DFT-r2SCAN gives the 119Sn Mössbauer resonance in spinel Sn3N4 (space group Fd-3m, cubic) a mean isomer shift against CaSnO3 or SnO2 of 0.68 mm/s.
DFT-r2SCAN predicts that Rh5MnMg2B2 (space group P4/mbm, tetragonal) has a nearest neighbours (Rh–B) of 2.13 Å, a nearest neighbours (Mn–Rh) of 2.60 Å and a nearest neighbours (Mg–B) of 2.62 Å.
DFT-r2SCAN predicts that Ga2Pt2MgLa (space group P-3m1, trigonal) has a resistivity times mean free path along worst axis of 25.1 ×10⁻¹⁶ Ω m².
DFT-r2SCAN predicts that AlNi2Zr2 (space group P4/mbm, tetragonal) has a mean Bader basin volume (Zr) of 14.1 Å³, a mean Bader basin volume (Ni) of 18.1 Å³ and a mean Bader basin volume (Al) of 16.7 Å³.
r2SCAN+rVV10 shifted to the HSE06 gap gives LaBaO2I (space group P21/m, monoclinic) an onset of direct absorption at 1 per μm of 5.08 eV, a calculated onset above band gap of 0.23 eV, an onset of direct absorption at 10 per μm of 5.62 eV, a direct absorption at 589 nm of 0.00 per μm and an efficiency of an ideal solar cell 0.5 μm thick by direct absorption of 0.0 %.
DFT-r2SCAN gives GaLiAs2O7 (space group C2, monoclinic) a mean Bader charge (Li) of 0.92 e, a mean Bader charge (Ga) of 2.12 e, a mean Bader charge (As) of 2.89 e and a mean Bader charge (O) of -1.26 e.
DFT-r2SCAN predicts that RhNiSi2 (space group P4mm, tetragonal) has a plasma frequency of 4.73 eV, a rms Fermi velocity of 5.98 ×10⁵ m/s, a resistivity times mean free path of 13.6 ×10⁻¹⁶ Ω m², a lowest plasma frequency of 4.51 eV, a highest plasma frequency of 5.14 eV and a resistivity times mean free path along best axis of 12.6 ×10⁻¹⁶ Ω m².
DFT-r2SCAN predicts that Y8SiAs4S3 (space group R-3m, rhombohedral) has a mean Bader charge (Y) of 1.80 e, a mean Bader charge (Si) of -2.09 e, a mean Bader charge (As) of -1.89 e and a mean Bader charge (S) of -1.57 e.
r2SCAN+rVV10 gives PuCI (space group C2/m, monoclinic) a net magnetic moment of 0.00 μB/atom.
DFT-r2SCAN gives Co2Y2GeSiC (space group Cm, monoclinic) a plasma frequency of 2.86 eV, a rms Fermi velocity of 3.14 ×10⁵ m/s, a resistivity times mean free path of 19.9 ×10⁻¹⁶ Ω m², a lowest plasma frequency of 2.10 eV, a highest plasma frequency of 3.33 eV and a resistivity times mean free path along best axis of 14.9 ×10⁻¹⁶ Ω m².
DFT-r2SCAN gives ZnPd4Ca2Si3 (space group P-4m2, tetragonal) a mean Bader basin volume (Ca) of 13.4 Å³, a mean Bader basin volume (Pd) of 21.8 Å³, a mean Bader basin volume (Zn) of 14.3 Å³ and a mean Bader basin volume (Si) of 16.3 Å³.
r2SCAN+rVV10 predicts that CuBaRbCl4 (space group P21/m, monoclinic) has a volume of 27.8 Å³/atom.